{"compound": "RbCu3Ni4(P2O6F)(P2O7)3", "space_group": "P1", "method": "r²SCAN+U", "shear modulus [GPa]": 43, "Young's modulus [GPa]": 111}
{"compound": "V2Mo3O12 (vanadium molybdenum oxide)", "space_group": "Pca21", "method": "r²SCAN+U", "shear modulus [GPa]": 31, "Young's modulus [GPa]": 79}
{"compound": "UB6O12", "space_group": "R-3", "method": "r²SCAN+rVV10", "shear modulus [GPa]": 17, "Young's modulus [GPa]": 37}
{"compound": "RbTaNb12O33 (rubidium tantalum niobium oxide)", "space_group": "Pmmm", "method": "DFT (r2SCAN)", "shear modulus [GPa]": 37, "Young's modulus [GPa]": 94}
{"compound": "KAlTeSe", "space_group": "C2/c", "method": "r²SCAN+rVV10", "shear modulus [GPa]": 9, "Young's modulus [GPa]": 25}
{"compound": "Os2B3 (osmium boride)", "space_group": "P63/mmc", "method": "DFT (r2SCAN)", "shear modulus [GPa]": 227, "Young's modulus [GPa]": 558}
{"compound": "Ba2(BO3)Br", "space_group": "P-3m1", "method": "r²SCAN+rVV10", "shear modulus [GPa]": 23, "Young's modulus [GPa]": 60}
{"compound": "TeSe2", "space_group": "C2", "method": "DFT (r2SCAN)", "shear modulus [GPa]": 9, "Young's modulus [GPa]": 22}